Calculated properties

compound; space group; method; result
Cu3VSe2S2; Cmm2; r2SCAN; average distance between S and its 4 nearest neighbours 2.258 Å
Au3Al3Se5S; Cm; HSE06; "average distance between S and its 4 nearest neighbours 2.416 Å; average distance between Se and its 4 nearest neighbours 2.510 Å"
AgGaSeS; Pc; HSE06; "average distance between S and its 4 nearest neighbours 2.436 Å; average distance between Se and its 4 nearest neighbours 2.543 Å"
Ce2Cu2O2TeS; Imma; PBEsol; average distance between S and its 4 nearest neighbours 2.397 Å